gaseous (tert-butyl)tris(dimethylamido)tin (Sn(tBu)(NMe2)3), Sn atom (bonded to 3 N and C), isolated molecule | RPBE ΔSCF on r²SCAN+rVV10 geometries (remark: its calibration, in a metal, may not carry over) | core-level Sn 3d5/2 binding energy (from the vacuum level, calibrated to one measured line) 491.09 eV
(101) surface of α-cristobalite SiO2 with Si-CH3 groups at a coverage of 4.9 nm⁻², Sn atom (in C4H12N2Sn, which has no bond to the surface; bonded to 2 N) of reacted Sn(NMe2)4 (split into C7H21N3Sn (with CH3 from the slab, with no bond to the surface) and C2H6N (on Si)), coverage 0.61 per nm² | HSE06 ΔSCF on r²SCAN+rVV10 geometries (remark: its lab check passed, but had no case like this; its calibration, in a metal, may not carry over; other products may be lower) | core-level Sn 3d5/2 binding energy (from the vacuum level of the adsorbate-free surface, calibrated to one measured line) 490.26 eV
pristine NiSi(010) in the Pnma setting with b as the smallest lattice parameter, Sn atom (bonded to 4 Cl, and to Si of the surface) of intact adsorbed SnCl4, coverage 0.89 per nm² | RPBE ΔSCF on r²SCAN+rVV10 geometries (remark: its lab check passed, but had no case like this; the thin slab distorts; the surface is metastable, as it has a lower form; partly dissociated, with a bond stretched by over 18%; its calibration, in a metal, may not carry over; at best metastable, as a reacted form is lower) | core-level Sn 3d5/2 binding energy (from the Fermi level, calibrated to one measured line) 486.33 eV
bare NiAl(110), Sn atom (bonded to Ni of the surface) of intact adsorbed SnCl4, coverage 1.08 per nm² | r²SCAN ΔSCF on r²SCAN+rVV10 geometries (remark: its lab check passed, but had no case like this; partly dissociated, with a bond stretched by over 18%; its calibration, in a metal, may not carry over; at best metastable, as a reacted form is lower) | core-level Sn 3d5/2 binding energy (from the Fermi level, calibrated to one measured line) 485.66 eV
bare amorphous InGaZnO4, Sn atom (bonded to 4 N, and to 2 O of the surface) of intact adsorbed Sn(NMe2)4, coverage 0.86 per nm² | r²SCAN ΔSCF on r²SCAN+rVV10 geometries (remark: its lab check passed, but had no case like this; one small patch, and a learned potential made the glass; its calibration, in a metal, may not carry over) | core-level Sn 3d5/2 binding energy (from the vacuum level of the adsorbate-free surface, calibrated to one measured line) 492.46 eV
Mo(110) with half a monolayer of O adsorbed at three-fold hollows in a (2×1) pattern, Sn atom (bonded to 4 N, and to 2 O of the surface) of intact adsorbed Sn(NMe2)4, coverage 0.89 per nm² | RPBE ΔSCF on r²SCAN+rVV10 geometries (remark: its lab check passed, but had no case like this; its calibration, in a metal, may not carry over) | core-level Sn 3d5/2 binding energy (from the Fermi level, calibrated to one measured line) 486.05 eV
gaseous bis(acetylacetonato)tin (Sn(acac)2), Sn atom (bonded to 4 O), isolated molecule | r²SCAN ΔSCF on r²SCAN+rVV10 geometries (remark: its calibration, in a metal, may not carry over) | core-level Sn 3d5/2 binding energy (from the vacuum level, calibrated to one measured line) 491.93 eV
gaseous tetraethyltin (SnEt4), Sn atom (bonded to 4 C), isolated molecule | PBEsol ΔSCF on r²SCAN+rVV10 geometries (remark: its calibration, in a metal, may not carry over) | core-level Sn 3d5/2 binding energy (from the vacuum level, calibrated to one measured line) 490.71 eV
amorphous Al2O3 on the (001) surface of SnO, mean line of the regular Sn atoms inside the SnO in a stack | r²SCAN ΔSCF on HSE06+D3(BJ) geometries (remark: one small model of the interface) | core-level Sn 3d5/2 binding energy (from the valence band maximum of SnO, calibrated to one measured line) 486.45 eV